DFT results

* Zr [P6₃/mmc], interstitial fluorine diffusion, fast-diffusion direction, little anisotropy, 1 bar F₂ atmosphere, dilute-limit model excluding compound formation: RPBE + harmonic transition-state theory on rescaled r²SCAN geometries and vibrations (remark: not checked against measurements; beyond the dilute limit, so only a formal value) log₁₀ of the permeability Φ (atoms m⁻¹ s⁻¹) at 100 °C 48.0, log₁₀ of the permeability Φ (atoms m⁻¹ s⁻¹) at 400 °C 34.7, log₁₀ of the permeability Φ (atoms m⁻¹ s⁻¹) at 800 °C 28.6